## Cs4CdSc2Cl12 [R-3m], +1.12% shear strain between [11-20] and [1-100]
HSE06 results
remark: doubtful
mh* (harmonic average over directions): 1.992 m0

## Ca2MgS3 [P-3m1]
BLYP results
second-order elastic constant C13: 31.89 GPa
second-order elastic constant C33: 110.9 GPa
second-order elastic constant C44: 37.13 GPa
Poisson's ratio (Voigt–Reuss–Hill average): 0.243
longitudinal wave velocity of the polycrystalline aggregate: 6.492 km s⁻¹
polycrystalline transverse sound velocity: 3.784 km s⁻¹

## BaAg₂Si [P6₃/mmc, #194]
PET-MAD-S 1.6 (machine-learned potential) results
E_form: -0.18 eV atom⁻¹

## MoSi₃C₄ [Amm2, #38], external pressure of 6 GPa
GFN1-xTB (tight binding) results
density of states within about 0.2 eV of the Fermi energy: 0.360 states/eV per atom